perovskite SrTiO$_3$ with 1 Mg and 1 W both substituting for Ti per 4 formula units (lowest-energy configuration in the search, zero-stress geometry, symmetry P-1) was studied in r2SCAN+rVV10 (remark: not checked against measurements; its symmetry isn't settled), where its average distance from W to its bonded neighbors equals 1.912 Å, its smallest nearest-neighbor distance around W equals 1.896 Å, its ECN of W equals 6, its maximum tungsten offset with respect to its site in the ideal structure equals 0.00 Å and its maximum oxygen offset with respect to its site in the ideal structure equals 0.31 Å.